Simulation summary

Calculations on Ta on Ga's site in zinc-blende GaAs in F-43m (charge +2) with DFT (r2SCAN) yield a Ta–As distance to the 4 nearest As neighbors of 2.48 Å and a k_stretch(Ta–As) for the 4 nearest As atoms of 10.0 eV/Å².